Simulation summary

Na4VS4 (I-42m, #121) by r2SCAN+rVV10 shifted to the HSE06 gap => calculated energy difference ΔE (absorption onset minus band gap) 0.83 eV, E_onset (direct absorption, α = 10/μm) 2.95 eV, α_dir(589 nm) 0.00 per μm, maximum theoretical PV efficiency for a 0.5-micrometer-thick absorber (direct absorption only) 5.4 %
HfNi4Ru (F-43m, #216) by r2SCAN => closest Ni–Ni contact distance 2.35 Å, minimum nickel–ruthenium bond distance d_min 2.77 Å, minimum hafnium–nickel bond distance d_min 2.78 Å
KCo3Fe(PO4)3 (Pnnm, #58) by HSE06 => calculated E_gap 3.2 eV
CuPtSbO6 (C2/c) by r2SCAN+U => hull distance 99 meV/atom, theoretical density 7.77 g/cc, E_form (SOC) -0.972 eV per atom
Sc3Co2RuSn3 (P-62m, #189) by r2SCAN => Sn 5s orbital occupancy per atom 1.4, barycentre of the filled part of the Sn 5s band referenced to the Fermi energy -7.98 eV, Sn 5p orbital occupancy per atom 3.0, barycentre of the filled part of the Sn 5p band referenced to the Fermi energy -3.04 eV
Ba3SrLa2Te6 (C2/m, #12) by r2SCAN+rVV10 => Sr-site Vzz 0.53 ×10²¹ V/m², electric field gradient asymmetry η at the strontium nucleus 0.23, abs(CQ) for Sr 3.90 MHz, highest zero-field quadrupole resonance frequency of the Sr nuclei 0.648 MHz, La-site Vzz 0.79 ×10²¹ V/m², electric field gradient asymmetry η at the lanthanum nucleus 0.07
KLuGeS3 (P2_1/m, #11) by HSE06 => calculated Eg (direct) 1.85 eV, calculated fundamental gap including spin–orbit effects 1.73 eV
CaPdPtGe2 (I-4m2, #119) by r2SCAN => volume per atom 19 A^3/atom
C16H12BrNO (P-1, #2) by r2SCAN+rVV10 => volume per atom 10 A^3/atom
La3Pt2 (R-3, #148) by r2SCAN => formation energy from the elements -1.1 eV per atom
Y5Ag4Au (P4/mmm) by r2SCAN => perceptual lightness L* 70, CIE a* 7, CIELAB yellow-blue coordinate b* 10, C* (CIELAB color) 13
RhPt6Sn (P4/mmm, #123) by r2SCAN => calculated E_gap 0.0 eV
Hf4VFe5 (P4/mmm, #123) by r2SCAN => V-site Vzz -0.65 ×10²¹ V/m², electric field gradient asymmetry η at the vanadium nucleus 0.00, abs(CQ) for V 0.820 MHz, highest zero-field quadrupole resonance frequency of the V nuclei 0.176 MHz
Sr2CaPbSe4 (P2/m) by r2SCAN+rVV10 => volume per atom 29 A^3/atom
C15H13NiS4 (P-1, #2) by HSE06 => magnitude of the largest Ni magnetic moment within atomic spheres 0.61 Bohr magnetons
AgAu2Zn2 (P4/mbm, #127) by r2SCAN => volume per atom 16 A^3/atom